Computed values

According to GGA-PBE, In2Ag5AuO4 (Pm) has a mean distance from Au to its 2 nearest neighbours of 2.028 Å and a mean distance from Ag to its 2 nearest neighbours of 2.105 Å.